DFT results

## trigonal zirconium ditelluride (0001) contact to cubic lithium sulfide (111)
r²SCAN+rVV10 with HSE06 band edges results
remark: this method failed a lab check: a barrier's change between two metals on one substrate
φ_Bn: 3.68 eV
φ_Bp: 0.64 eV

## H as an interstitial at the interface of Ag(110) on GaAs(110), 2.2×10¹⁴ per cm²
r2SCAN results
remark: another sort of site lies lower; an idealized interface; this method failed its lab check on Si and Ge
Schottky barrier height for electrons, φ_Bn: 0.68 eV
Φ_Bp: 0.28 eV

## ScCu deposited on 3C-SiC(110)
r²SCAN with HSE06 band edges results
remark: this method failed its lab check
φ_Bn: 0.54 eV
φ_Bp: 1.68 eV

## ML gallium telluride supported on cobalt(0001)
r²SCAN+rVV10 with HSE06 band edges results
remark: this method failed a lab check: a barrier's change between two contacts, against spectra
φ_Bn: 0.573 eV
φ_Bp: 1.549 eV